Simulation summary

When Ru3Co5 (space group Pmm2) is calculated with DFT-PBEsol (remark: doubtful: it includes the strain energy of another functional's geometry), the E_form is 0.1 eV atom⁻¹.